Simulation summary

| compound | symmetry | system | theory | remark | Hf-177 isotropic HFCC [MHz] | axial part (A∥ − A_iso)/2 of the ¹⁷⁷Hf hyperfine tensor [MHz] |
|---|---|---|---|---|---|---|
| monoclinic HfO2 | P21/c | W substitutional on Hf adjacent to an O vacancy defect, charge -2, spin 1, on the O site with 3 Hf at a mean 2.08 Å, about C1 symmetry, nucleus: Hf with 6 O at 2.07 to 2.40 Å and 1 W at 2.77 Å, 2.77 Å from the atom with the most spin | HSE06 | hardly checked against measurements for such a metal; the ground state is unsure; the isotropic part lacks core polarization | -12.5 | 2.31 |